Computed values

Compound, System, Method, Remark, Result
a-SiO2 with 2.1 OSiMe3/nm² and 2.1 OH/nm², "etch step (*O)3Si(OH) + HF(g) → (*O)3SiF + H2O(g) (HF replacing OH), at the Si that starts bonded to O at 1.60, O at 1.61, O at 1.62 and O at 1.65 Å, whose 1.62 Å bond breaks, 1.45 nm² cell", HSE06-D3(BJ)//r²SCAN+rVV10, one patch of a glass that a learned potential made; one site of one small amorphous model, "calculated pre-reaction bandgap of the thin slab with surface states 6.50 eV; pre-reaction highest occupied energy level of the slab with respect to vacuum -7.68 eV; position of the slab's lowest empty level prior to reaction, with the vacuum level set to zero -1.18 eV; calculated thin-slab E_gap incl. surface states after reaction and desorption of any volatile product 6.45 eV; highest occupied orbital energy ε_HOMO of the slab relative to E_vac (post-step, any volatile product removed) -7.50 eV; slab LUMO energy vs. vacuum after reaction, with any gas-phase product removed -1.05 eV"
"Si(100)-(2×1), with one H on each dimer atom", "etch step (*Si)2(*SiH)SiH + H(g) → (*Si)(*SiH)SiH2 + *Si (H• breaking the Si-Si back bond; doped with P; P in place of a subsurface Si, two bonds from the site), 1.18 nm² cell", HSE06-D3(BJ)//r²SCAN+rVV10, "for very heavy doping, and the dopant's effect is uncertain by about 0.1 eV; its k-points omit Γ, so the gap may be too wide", "calculated Eg of the thin slab with adsorbed products, surface states included 1.36 eV"